Calculated properties

GeCSi4 in P-1, (110) surface, 9.2 Å film | r²SCAN | electron affinity: 4.9 eV
Co2GeLa in R-3m, No. 166 | DFT-LDA | density of states within about 0.4 eV of the Fermi level: 0.962 states/eV per atom
PtSeTe in P3m1, No. 156 | PBE+D3(BJ) | volume: 22 Å³/atom
cassiterite (O2Sn), (1 1 0) face, slab thickness = 10.1 Å | SCAN | electron affinity: 6.5 eV [measured: O2Sn (rutile, P42/mnm): electron affinity = 4.5 eV (approximate, from conduction band minimum versus vacuum)]
B19 IrMo in Pmma, No. 51, (1 1 0) face, slab thickness = 8.2 Å | GGA-PBE | mean distance to the nearest neighbour: 2.613 Å | distance between the film's outermost nuclei: 6.807 Å | shortest distance between two atoms: 2.578 Å
Si2Sn in P3m1, No. 156, (11-20) face, 6.2 Å slab, dangling bonds saturated with H | r2SCAN+D3(BJ) | ionization potential: 4.9 eV
N3Nb2Ta in Amm2, No. 38, tungsten-for-tantalum substitution, site fraction 1/5 | optB88-vdW | density of states within about 0.4 eV of the Fermi level: 0.095 states/eV per atom
wurtzite Si0.5Ge0.5, arsenic-for-germanium substitution, site fraction 1/18 | DFT-LDA (remark: doubtful: it includes the strain energy of another functional's geometry) | substitution energy: 0.6 eV